Calculated properties

At the HSE06 level, Zn3STeSe [Cc] shows a theoretical density of 5.061 g/cm³, an average nearest-neighbor distance of 2.425 Å, a unit-cell edge length a of 7.045 Å, a unit-cell edge length b of 12.21 Å, a c lattice constant of 7.032 Å and an angle between the a and c axes of the conventional cell of 109.4 degrees.
According to PBEsol+DMFT, CuMn2Se4 [Fd-3m] has a largest long-lived d-shell local moment in the paramagnetic state of 3.627 μ_B and a maximum instantaneous local moment of a d shell of 3.797 μ_B.